Calculated properties

formula  system  theory  transition-state interatomic distance of the In–As bond made in the reaction [angstrom]  transition-state interatomic distance of the C–As bond made in the reaction [angstrom]  TS bond length of the In–C bond that is cleaved [angstrom]  lower bound on ν_imag at the transition state [cm-1]
bare (111)B face of GaAs reconstructed with 2×2 periodicity  reaction In(CH3)3(g) → In(CH3)2* + CH3* (dissociative adsorption) at two atoms of one trimer (bare As and bare As), 1.66 nm² surface cell  r2SCAN+rVV10  2.86  2.35  2.55  193